DFT (r2SCAN) run on orthorhombic Fe3 Ge4 Sc2 in Fmmm finished: formation energy = -0.34 eV per atom
DFT (r2SCAN) run on orthorhombic Ga5 Pd3 Y2 in Cmc21 finished: formation energy = -0.79 eV per atom
DFT (r2SCAN) run on scheelite-type KTcO4 in I41/a finished: formation energy = -1.85 eV per atom; vs observed: formation enthalpy = -1035.1 kJ/mol (298 K)
DFT (r2SCAN) run on Mg2Mn3ScS8 in C2/m finished: formation energy = -1.30 eV per atom